Simulation summary

r²SCAN predicts that orthorhombic LaLu3S4F4 (Imm2, orthorhombic) has a calculated min. direct gap of 2.663 eV.
r²SCAN50+SOC gives rhombohedral Li3CuCl4 (R3m, rhombohedral) a calculated min. direct gap of 7.131 eV.
HSE06 gives trigonal SrCu2Se2 (P-3m1, trigonal) a calculated min. direct gap of 1.659 eV and a direction-averaged hole mass m_h (harmonic mean) of 0.318 m₀.
PBE0 predicts that LaCuO2 (P63/mmc) (+1% biaxial strain in the (0001) plane, other dimensions held) has a calculated min. direct gap of 4.701 eV.